Simulation summary

According to revPBE, BaSrCaReS6 (#82) (remark: doubtful: it includes the strain energy of another functional's geometry) has an alloy formation enthalpy from the I4/m parent compounds Ba2CaReS6 and Sr2CaReS6 of -1.533 meV atom⁻¹.